Simulation summary

crystal & case & functional & remark & ΔH$_{rxn}$ at 298 K [kJ/mol] \\
\hline
gas-phase reaction Cu(acac)2 + H2 → CuH(acac) + Hacac & acac: acetylacetonato & r²SCAN-D4//PBE0-D3(BJ) & not checked against measurements & 143.1 \\